{"formula": "ordered MnCoSi0.75Ge0.25", "sg": "Pm", "xc": "DFT-PBE", "a [Å]": 5.759, "b-axis length [Å]": 3.677, "c-axis length [Å]": 6.913, "lattice angle β of the conventional cell [degrees]": 90.40}